Calculated properties

monoclinic ZrLi2CaS4 [#7]; SevenNet-l3i5 (machine-learned potential); K0: 52 GPa
trigonal Nb2TaTiN4 [#156]; PET-MAD-S 1.6 (machine-learned potential); K0: 249 GPa
rhombohedral ZnPbS2 [#166]; PBEsol; K0: 76 GPa
orthorhombic PtIrTa5Nb [#25]; PET-OMat-S (machine-learned potential); K0: 216 GPa
cubic Mg2Pt [#225]; PBE; K0: 69 GPa
rhombohedral Li2SbVO6 [#148]; PET-MAD-S 1.6 (machine-learned potential); K0: 163 GPa
tetragonal spinel V2ZnO4; PET-OMat-S (machine-learned potential) (remark: doubtful); K0: 165 GPa
tetragonal HfGeN2 [#123]; revPBE; K0: 179 GPa
Zn8S5Se3 [P3m1]; PET-MAD-S 1.6 (machine-learned potential); K0: 69 GPa
anti-K2NiF4-type Ca4P2O, at the lattice parameters of Ca4As2O; LDA; K0: 59 GPa
hexagonal MnS [#194]; PBEsol; K0: 47 GPa [measured: MnS (Fm-3m): bulk modulus 72 GPa]
monoclinic SnSi3O8 [#5]; SevenNet-0 (machine-learned potential); K0: 12 GPa